Computed values

Within BEEF-vdW, a (11-20) film of RuCu (about 8 Å thick, with Co for the outermost Ru) is found to have a net spin moment of 0.41 μB per atom. The (110) surface plane of monoclinic FeIr2Ni8 (space group C2/m, #12) (t_film = 10.3 Å) was studied in vdW-DF, where its net spin moment equals 0.75 μB per atom. The (100) surface of CaMnRuSi2 (space group I-4m2) (6.0 Å film) was studied in hybrid DFT (HSE06), where its net spin moment equals 0.73 μB per atom. Within DFT (r2SCAN), the (001) surface plane of orthorhombic CoPd2 (space group Immm, #71) (t_film = 12.1 Å) is found to have a net spin moment of 0.94 μB per atom. The (001) surface plane of monoclinic GdS2 (space group P21/c, #14) (t_film = 3.9 Å) was studied in DFT-PBEsol, where its net spin moment equals 2.33 μB per atom. Within hybrid DFT (HSE06), the (110) surface plane of cubic MnRhCoSi (space group F-43m, #216) (t_film = 4.1 Å) is found to have a net spin moment of 1.51 μB per atom. Within hybrid DFT (HSE06), tetragonal CoNi2Cu2Al5 (space group P4mm, #99) is found to have a net spin moment of 0.12 μB per atom. Within r2SCAN+rVV10, the (001) surface plane of monoclinic Ni3Cu4 (space group C2/m, #12) (t_film = 5.2 Å) is found to have a net spin moment of 0.31 μB per atom. The (001) surface plane of orthorhombic LaCrS3 (space group Pnma, #62) (t_film = 19.4 Å) was studied in r2SCAN+rVV10, where its net spin moment equals 0.60 μB per atom. Within MS0, tetragonal FeCoPt (space group I4mm, #107) is found to have a net spin moment of 1.72 μB per atom. Within PBEsol+U, the (10-10) surface plane of trigonal Rb2PuCl6 (space group P-3m1, #164) (t_film = 18.8 Å) is found to have a net spin moment of 0.44 μB per atom. Within BEEF-vdW, tetragonal Hf4MnFe3 (space group P4/mmm, #123) is found to have a net spin moment of 0.02 μB per atom. A (010) film of TiPt2 (about 8 Å thick, with Ag for the outermost Pt) was studied in v2-sregTM, where its net spin moment equals 0.20 μB per atom. Within DFT-PBEsol, the (100) surface plane of tetragonal PrCoGe3 (space group I4mm, #107) (t_film = 6.4 Å) (remark: doubtful) is found to have a net spin moment of 0.40 μB per atom. The (010) surface plane of monoclinic Ag2Cr2SiS6 (space group C2/m, #12) (t_film = 5.1 Å) was studied in DFT-PBEsol (remark: not the ground state), where its net spin moment equals 0.55 μB per atom. The (010) surface plane of triclinic Ir3Co4 (space group P-1, #2) (t_film = 10.4 Å) was studied in hybrid DFT (HSE06) (remark: doubtful: the cells may be in different spin or electronic states, so their differences needn't come from the stated change), where its net spin moment equals 1.62 μB per atom.